First-principles data

HfPt2SSe5 [Cm]; r2SCAN+D3(BJ); calculated smallest direct gap 1.015 eV
CuGaCl4 [I-4]; GW (G₀W₀@r2SCAN); calculated smallest direct gap 3.835 eV
CaSnO3 [P4/mbm], lattice parameters set to CaZrO3 values; r²SCAN; calculated smallest direct gap 2.701 eV
Mg3ZnSe2Te2 [Pmm2]; r2SCAN+SOC; calculated smallest direct gap 1.955 eV
Al4ZrTi2O12 [R-3], +3% strain along [11-20], no Poisson relaxation; HSE; calculated smallest direct gap 4.786 eV
orthorhombic BeSiN2, -0.75% (001) biaxial strain; rSCAN; calculated smallest direct gap 5.961 eV
RbLiCuAs [P2_1/m], +1% (001) biaxial strain; GW (G₀W₀@HSE06); calculated smallest direct gap 1.681 eV
ReSTe [F-43m]; HSEsol; calculated smallest direct gap 1.123 eV
Sn2HfSSe5 [P3m1]; rev-vdW-DF2; calculated smallest direct gap 0.807 eV
Sr6N2BiSb [Fm-3m]; HSE; calculated smallest direct gap 0.958 eV
KAlTe2 [Immm]; PBEsol+D3; calculated smallest direct gap 1.766 eV
NaZrPO5 [C2/c], +3.6% (001) biaxial strain; DFT-LDA; calculated smallest direct gap 4.003 eV
NaSnF2I [P21/m]; GGA-PBEsol; calculated smallest direct gap 2.974 eV
Cd4HgS4Te [Cm]; mBEEF; calculated smallest direct gap 0.658 eV
Ag4In4Se5S3 [P1], -2% (001) biaxial strain; GW (G₀W₀@r2SCAN); calculated smallest direct gap 0.986 eV
PbZn7O8 [P3m1]; CAM-B3LYP; calculated smallest direct gap 6.179 eV
SnSeO5 [C2/c], 6 GPa; LAK; calculated smallest direct gap 2.844 eV
Tl4Ga4Se7Te [P3m1]; PBEsol0 (remark: doubtful); calculated smallest direct gap 0.669 eV
Ba3SnS4 [P4/mmm]; HSE; calculated smallest direct gap 1.522 eV
RbNa2VO4 [I-42m], lattice parameters set to KNa2VO4 values; HSE; calculated smallest direct gap 5.644 eV
InGaPAs [Cm]; HSE06@PBE; calculated smallest direct gap 0.801 eV
Cd2Al2O5 [R3m]; HSE; calculated smallest direct gap 1.979 eV
C10H6S2 [P-1], 1 GPa; HSE06+D3; calculated smallest direct gap 3.228 eV
BeZn2Te3 [Cmc21]; DD-r2SCANH; calculated smallest direct gap 2.908 eV; median of the energy distribution of optical transitions 5.811 eV